Simulation summary

r²SCAN+SOC run on ZnSnAsSb (space group R3m, #160), +2% uniaxial strain along [1-100] (remark: doubtful) finished: DOS near EF (about ±0.2 eV) = 0.025 states/eV per atom
BLYP run on Ga5As4Sb (space group I-4m2) finished: average volume per atom = 26.8 Å^3/atom